When Sr10Mg2Fe3Mo5O30 (P-1) is calculated with HSE06, the size of the largest magnetic moment inside any iron atomic sphere is 3.99 μ_B, the size of the largest magnetic moment inside any molybdenum atomic sphere is 0.45 μ_B and the size of the largest magnetic moment inside any oxygen atomic sphere is 0.14 μ_B.
When SrYNiO4 (I4mm) is calculated with HSE06, the size of the largest magnetic moment inside any nickel atomic sphere is 1.13 μ_B.
When K3LiZn2F9 (P-3m1) is calculated with HSE06, the size of the largest magnetic moment inside any zinc atomic sphere is 0.14 μ_B and the size of the largest magnetic moment inside any fluorine atomic sphere is 0.10 μ_B.
When CuSeO4 (C2/c) is calculated with HSE06, the size of the largest magnetic moment inside any copper atomic sphere is 0.76 μ_B. Experimentally, CuSeO4 (Pnma) has an ordered moment of 0.9 μB (for Cu, 7.2 K).
We ran HSE06 on Ta3WSe2S6 (Imm2) and found that its size of the largest magnetic moment inside any tantalum atomic sphere is 0.37 μ_B.
When CsNiMnCl6 (C2) is calculated with HSE06, the size of the largest magnetic moment inside any manganese atomic sphere is 3.76 μ_B and the size of the largest magnetic moment inside any nickel atomic sphere is 1.69 μ_B.
We ran HSE06 on K3DyOs2O9 (P-3m1) (remark: 4f moments left out) and found that its size of the largest magnetic moment inside any osmium atomic sphere is 0.69 μ_B.
We ran HSE06 on Mn3Cr3Nb2O16 (P1) and found that its size of the largest magnetic moment inside any manganese atomic sphere is 2.72 μ_B, its size of the largest magnetic moment inside any chromium atomic sphere is 2.42 μ_B and its size of the largest magnetic moment inside any oxygen atomic sphere is 0.10 μ_B.